Simulation summary

HISS gives the (1 0 0) surface of V5Au in Cmmm (d_slab = 4.4 Å) a computed electronic band gap of 0.0 eV.

LDA+SOC gives MnCo4Pd in P2/m a computed electronic band gap of 0.0 eV.

HSE12s predicts that Cs2LiCrBr6 in P-3m1 has a computed electronic band gap of 3.1 eV.

HISS predicts that YHf2Zr3N6 in C2/m has a computed electronic band gap of 0.0 eV.

AM05 gives the (1 0 0) surface of Tl5Br4I in C2/m (d_slab = 20.3 Å) a computed electronic band gap of 2.3 eV.

DFT-HSE06 gives the (1 0 0) surface of VAu in P21/m (d_slab = 10.9 Å) a computed electronic band gap of 0.0 eV.

DFT-HSE06 predicts that the (100) surface of Cs3AgF4 in Immm (6.0 Å film) has a computed electronic band gap of 2.6 eV.

DFT (LDA) predicts that the (1 0 0) surface of Hg2SeTe in P-4m2 (d_slab = 6.7 Å) has a computed electronic band gap of 0.6 eV.

DFT-HSE06 predicts that CuGaSnSiO6 in R3 has a computed electronic band gap of 1.5 eV.

DFT-PBEsol gives the (0 0 1) surface of lutetium dodecaboride in Fm-3m (d_slab = 3.7 Å) a computed electronic band gap of 0.0 eV. Experiment gives bulk LuB12 (Fm-3m) a band gap of 0 eV (a metal, no gap).

DFT-HSE06 predicts that the (1 1 0) surface of V2MoAu in P4/mmm (d_slab = 6.6 Å) has a computed electronic band gap of 0.0 eV.

DFT-PBEsol predicts that La4Y4SnGe3O2 in Amm2 has a computed electronic band gap of 0.0 eV.